HfTi3SiC2 in Cmcm
functional: PET-MAD-S 1.6 (machine-learned potential)
heat of formation: -0.91 eV atom⁻¹

Sr₂AuPd₃Ga₄ in P4̄m2
functional: DFT-PBEsol
heat of formation: -0.69 eV atom⁻¹

LiYbAu2P2 in P-3m1
functional: DFT (LDA)
remark: doubtful: differences from other cells or methods may come from unequal k-meshes, smearings or other settings
heat of formation: -0.77 eV atom⁻¹

SrMgSi4 in P6/mmm
functional: PET-OMat-S (machine-learned potential)
heat of formation: -0.11 eV atom⁻¹

Pt₂PbGe₂ in P6₃/mmc
functional: BEEF-vdW
heat of formation: -0.28 eV atom⁻¹

FeNiF₆ in R3̄
functional: AM05
remark: doubtful: it includes the strain energy of another functional's geometry
heat of formation: -1.84 eV atom⁻¹

Fe₄Ni₂GaSn in P4̄m2
functional: MS-B86bl
remark: doubtful: it includes the strain energy of another functional's geometry
heat of formation: -0.17 eV atom⁻¹

MnNi5Cu2 in I4/mmm
functional: DFT-PBEsol
heat of formation: -0.02 eV atom⁻¹

ScPt₃Ge in P4mm
functional: DFT-PBEsol
heat of formation: -0.82 eV atom⁻¹

FeNiPt6 in I4/mmm
functional: DFT (LDA)
remark: doubtful: it includes the strain energy of another functional's geometry
heat of formation: -0.08 eV atom⁻¹

W₂InC in P6₃/mmc
functional: DFT-PBEsol
heat of formation: 0.18 eV atom⁻¹

ordered Al₄.₅Ga₁.₅N in P3̄m1
functional: DFT-r2SCAN
heat of formation: -0.06 eV atom⁻¹

TiCoIrPt in P4222
functional: DFT (LDA)
remark: doubtful: it includes the strain energy of another functional's geometry
heat of formation: -0.29 eV atom⁻¹

Sr2RhCoN in P4/mmm
functional: MS0
remark: doubtful: the cell isn't fully relaxed
heat of formation: -0.07 eV atom⁻¹

TiP₂O₆F₂ in P3̄
functional: DFT-r2SCAN
remark: doubtful: it includes the strain energy of another functional's geometry
heat of formation: -2.84 eV atom⁻¹

Rh₇Sn in Fm3̄m
functional: PET-OMat-S (machine-learned potential)
heat of formation: -0.12 eV atom⁻¹

Tl₂SiSTe₂ in I4mm
functional: DFT-PBEsol
heat of formation: -0.13 eV atom⁻¹

Hg₃STe₂ in Imm2
functional: DFT-r2SCAN
remark: doubtful
heat of formation: -0.18 eV atom⁻¹

CuZn₄O₅ in Immm
functional: DFT-PBEsol
heat of formation: -1.15 eV atom⁻¹

Y₄Ir₇Ge₆ in Im3̄m
functional: PET-OMAD-S (machine-learned potential)
heat of formation: -0.90 eV atom⁻¹

ordered Y₂Ga₀.₅In₀.₅N₃ in C2/m
functional: PET-OMat-S (machine-learned potential)
heat of formation: -1.09 eV atom⁻¹

MnAu5 in Pmmn
functional: BEEF-vdW
remark: doubtful: it includes the strain energy of another functional's geometry
heat of formation: 0.01 eV atom⁻¹

Ag₂CdSiSSe₃ in Cm
functional: MACE-MPA-0 (machine-learned potential)
heat of formation: -0.39 eV atom⁻¹

SrSiCl6 in Fm-3m
functional: DFT (LDA)
heat of formation: -1.69 eV atom⁻¹